Computed values

According to PBEsol ΔSCF on r²SCAN+rVV10 geometries, a surface O atom (bonded to H and Si, and to Al of the adsorbate; donating an H bond to O; level with the adsorbate-free surface's top heavy atom) beside the adsorbed product of the step O-AlMe(OiPr)* + O3 → O-Al(OiPr)(CH2-OOOH)* (earlier: AlMe2(OiPr) monomer binds at O-H and loses Me as CH4) on α-cristobalite SiO2(101) with 4.9 single silanols per nm² (coverage 0.61 per nm²) (remark: its lab check passed, but had no case like this; the product may have lower forms) has an O 1s binding energy (referenced to the vacuum level of the adsorbate-free surface, calibrated to one measured line) of 539.24 eV and an oxygen 1s core-electron binding energy shift (ΔCEBE) from the same level in the substrate of 1.30 eV.
At the RPBE//r²SCAN+rVV10 level, the reaction HBr(g) → Br(surface) + 1/2 H2(g) on Br/Ge(100), coverage 9.4 Br nm⁻², adsorbed on the clean p(2×2) buckled-dimer reconstruction (1.28 nm² surface cell) (remark: r2SCAN+rVV10 missed its lab check on metals; a rebuilt layer, which a real surface needn't reach) shows an average reaction energy from zero to this coverage of -0.58 eV.
According to r²SCAN+rVV10, a free-standing HfO₂ slab (parent phase: tetragonal P42/nmc, orientation: (110), cation layers: 6) (indexed to lattice parameters 3.6, 3.6 and 5.2 Å, peroxo groups on both faces, from 2 added O per 26 Å² cell on each) (remark: not checked against measurements; rough) has a triplet energy relative to the singlet of 3.1 eV.
According to rev-vdW-DF2//r²SCAN+rVV10, the reaction HBr(g) → Br(surface) + 1/2 H2(g) on Br/Ag(100) with 0.8 Br atoms nm⁻² adsorbed on the originally clean surface (1.33 nm² surface cell) (remark: r2SCAN+rVV10 missed its lab check) has an average reaction energy from zero to this coverage of -1.28 eV.
At the optB88-vdW//r²SCAN+rVV10 level, the reaction [C5H4N]* + HfCl4 → Cl* + [C5H4N]HfCl3* at a full inhibitor layer of pyridine (bound by pyridine → C5H4N* + ½ H2; 4.7 per nm²), less one molecule per cell, on clean copper (111) surface (1.48 nm² supercell) (remark: not checked against measurements; from a constrained structure, not a true saddle) shows an apparent activation energy relative to the separated reactants of 0.68 eV and an activation energy from the adsorbed state of 1.52 eV.
At the ωB97M-V//ωB97X-D3(BJ) level, the gas-phase dissociation TaCl3(NMe2)⁻ → TaCl3⁻ + NMe2 (remark: not checked against measurements; a ground state's spin is unsure; spin-contaminated) shows a ΔE of dissociation at 0 K of 3.57 eV.
At the HSE06 on r²SCAN+rVV10 geometries level, HfO₂ in the polar orthorhombic Pca2_1 structure with Gd replacing 6.25% and Si replacing 3.12% of the cations, charge-balanced by vacancies on 1.56% of the O sites (at zero stress, one Hf₂₉Gd₂SiO₆₃ SQS realization, spatially uniform switching, roles of polar and spacer layers exchanged) (remark: includes an atom's hop to another site; the band's highest image may be no saddle; another path to the same state is lower; 4f levels left out) shows a theoretical band gap (at the transition state) of 5.86 eV.
At the transition-state theory on PBE0-D3(BJ) level, the gas-phase reaction GeBr4 + HF → GeFBr3 + HBr (remark: not checked against measurements; the barrier from the reactants' complex may be much higher) shows a log10(k_obs/s⁻¹) under pseudo-first-order conditions, 100 Pa co-reactant, 200 °C of -9.3, a log10(k_obs/s⁻¹) under pseudo-first-order conditions, 100 Pa co-reactant, 300 °C of -7.1 and a log10(k_obs/s⁻¹) under pseudo-first-order conditions, 100 Pa co-reactant, 400 °C of -5.5.
At the DFT (r2SCAN) level, ScPtSi in Pnma (r2SCAN structure, axes b < a < c) shows a ballistic conductance per unit area across the (111) plane of 0.501 ×10¹⁵ S/m².
At the scalar-relativistic LDA level, a free pair of neutral hydrogen and arsenic atoms (pair energy minus the sum of the isolated-atom energies, lowest state found) (remark: not checked against measurements) shows a potential energy of interaction with the atoms 0.25 Å apart of 430.7 eV, a potential energy of interaction with the atoms 0.3 Å apart of 280.8 eV, a potential energy of interaction with the atoms 0.35 Å apart of 192.6 eV, a potential energy of interaction with the atoms 0.4 Å apart of 137.9 eV, a potential energy of interaction with the atoms 0.45 Å apart of 101.9 eV and a potential energy of interaction with the atoms 0.5 Å apart of 76.97 eV.
According to unimolecular rate theory on CCSD(T)//PBE0-D3(BJ), gaseous C2H4 (10 Pa in N₂ carrier gas at 100 Pa) (remark: the same calculation in ωB97M-V missed its lab check on main-group rates; faster routes may be missing) has a lg(k_upper / s⁻¹) at 100 °C, one-step unimolecular decomposition, sum over channels of -48.8, a lg(k_upper / s⁻¹) at 200 °C, one-step unimolecular decomposition, sum over channels of -35.4, a lg(k_upper / s⁻¹) at 300 °C, one-step unimolecular decomposition, sum over channels of -26.7 and a lg(k_upper / s⁻¹) at 400 °C, one-step unimolecular decomposition, sum over channels of -20.6.
According to DFT-PBEsol, wurtzite AlN with Mg on 4.17% of the cation sites and Ta on 2.08% of the cation sites (stress-free, one quasi-random Al45Mg2TaN48 cell) (remark: not checked against measurements) has an a-axis lattice constant of 3.132 Å and a cell length c of 4.994 Å.
At the harmonic transition-state theory on rev-vdW-DF2 level, *CH₃N(CH)CH₂CN(CH₂)CH₃ → *CH₃N(CH)CH₂CN(CH)CH₃ + *H over Co(0001) (remark: this method missed its lab check on barriers; the program warned about an electronic state) shows a log10 k_fwd (s⁻¹) at 200 °C of 9.2, a log10 k_fwd (s⁻¹) at 300 °C of 9.9, a log10 k_fwd (s⁻¹) at 400 °C of 10.4 and a log10 of the reverse rate constant in s⁻¹ at 300 °C, per site at unit coverages of 7.8.
At the RPBE on r²SCAN geometries level, C-site Ru in ZrC (zirconium carbide) in Fm3̄m (element-rich limits at μ_i = μ_i(pure element) or where a vacancy formation energy reaches zero, other compounds neglected) (remark: not checked against measurements) shows a heat of solution of bulk ruthenium at the Zr-rich limit of 5.19 eV and a heat of solution of bulk ruthenium at the C-rich limit of 6.06 eV.
According to HSE06 on r²SCAN+rVV10 geometries, the zinc-blende phase of AlN in which magnesium substitutes for 4.17% of the cations and oxygen for 4.17% of the anions (0 GPa, Al₄₆Mg₂N₄₆O₂ quasirandom supercell, single configuration) (remark: this method missed its lab check) has a theoretical band gap (counting any defect levels) of 4.34 eV.
At the rev-vdW-DF2 level, TaNF₄* → TaNF₃* + F* on the N-terminated ε-TaN(101̄1) surface shows a Ta–F distance in the transition state, breaking bond of 3.02 Å, a transition-state imaginary-mode wavenumber with immobile slab atoms, sign dropped of 97 cm⁻¹, a net Bader charge of the adsorbate at the transition state of -1.46 e and a ΔE_ZPE‡ for the forward reaction of -0.01 eV.